Simulation summary

## ZrNiPd2 (P63/mmc), dilute Au solute
r2SCAN results
solution energy of Au on the Pd site: -0.13 eV
enthalpy of solution of Au substituting for Pd at the solubility limit: 0.62 eV
ΔV per Au-for-Pd substitution: 3.5 Å³